First-principles data

4H-silicon carbide, Y$_{C}$, 4H polytype, quasi-cubic (k) C site, charge +3, Y relaxed off the site, like an interstitial beside a vacancy, no free-carrier scattering, 1e20 defects/cm³, averaged over directions; HSE06 (partly with r2SCAN force constants) + T-matrix and Boltzmann transport (remark: the same calculation in r2SCAN missed its lab check on dopants that give free carriers; the defect's scattering is probably a little low; from a small supercell, whose images affect the defect strongly); lattice thermal conductivity suppression (1 − κ$_L$/κ$_L$,0) at room temperature: 72 %; thermal resistivity increment ΔW (300 K): 5.5 m K/kW